DFT results

DFT (r2SCAN) gives the (100) surface plane of Na₂Mn(NH₂)₄ in P2₁/c (outermost layer 2 H, subsurface a half layer of H, a half layer of N, N, a half layer of H and NaMn) a site-projected magnetic moment of the outermost Mn atoms of 3.96 μ_B.

r²SCAN with HSE06 band edges predicts that Ge-site Al in scheelite HfGeO₄ has an E(0/-1) - E_VBM of 1.16 eV and an E_CBM - E(0/-1) of 5.05 eV.

hybrid DFT (HSE06) gives the Hf–Hf complex (Hf(Si)–Hf(Si)) in β-Si₃N₄ in P6₃/m (remark: some electrons of Hf_Si–Hf_Si(-3) may be the host's own) an E(-2/-3) - E_VBM of 5.62 eV and an E_CBM - E(-2/-3) of 0.16 eV.

r²SCAN with HSE06 band edges predicts that Mo-site Nb in Y₆MoO₁₂ in R3̄ has a 300 K emission peak width (FWHM) for capture of a CBM electron by the 0 charge state of 0.67 eV.